formula; space group; method; remark; net spin moment [Bohr magnetons per atom]
Pt2NiIn; Cmcm; r2SCAN; -; 0.00
orthorhombic W-Bi compound WBi3; Cmce; r2SCAN+rVV10; -; 0.00
orthorhombic manganese titanium iridium oxide MnTiIrO6; Cmm2; r2SCAN+U; the magnetic order is undecided; 0.17
rhombohedral Si3BN5; R-3; r2SCAN; -; 0.00
orthorhombic ZrAs2O5; Pbcn; r2SCAN+rVV10; -; 0.00
orthorhombic gallium aluminum oxide GaAl3O6; Pna21; r2SCAN; -; 0.00
triclinic CsSc3In3NO2F20; P-1; r2SCAN; -; 0.00
tetragonal rubidium potassium niobium selenide RbK2NbSe4; I-42m; HSEsol; -; 0.00
triclinic Fe3Mg8Cu9Sb4O27; P1; r2SCAN+U; -; 0.10
Nb2Cr4C3; P4mm; r2SCAN; -; 0.00
hexagonal scandium titanium tin oxide Sc2TiSnO6; P63/mcm; r2SCAN+rVV10; -; 0.00
HoTi3Sn; I4/mmm; r2SCAN; "4f moments left out; the magnetic order is undecided"; 0.26
cubic vanadium manganese germanide V7Mn8Ge; Pm-3m; r2SCAN; -; 0.33
tetragonal magnesium copper arsenide MgCuAs; P4/nmm; r2SCAN; -; 0.00
monoclinic Zn2AlO6As; Cm; r2SCAN+rVV10; -; 0.00
orthorhombic niobium vanadium sulfide Nb2VS4; Pmma; r2SCAN+rVV10; -; 0.00